formula, symmetry, case, method, result, lab value
PbVO3, P21/m, -, DFT-r2SCAN, elastic Debye temperature 306.8 K, -
Tl2MnSiS4, I-42m, on the lattice of Tl2MnSiSe4, DFT-HSE06, electron effective mass 0.34 electron masses, -
Ru3PtPdNi7, Fmmm, -, DFT-PBEsol, density 11.80 g/cm³; mean distance to the nearest neighbour 2.513 Å; lattice constant a 7.070 Å; lattice constant b 7.350 Å; lattice constant c 22.00 Å; mean distance from the Ru site to its 12 nearest neighbours 2.564 Å, -
In2O3, Cmc21, "+3% biaxial strain in the (001) plane, other dimensions held", DFT-PBEsol, electron effective mass 0.26 electron masses, unstrained In2O3 (Ia-3): electron mass 0.3 m_e (density-of-states)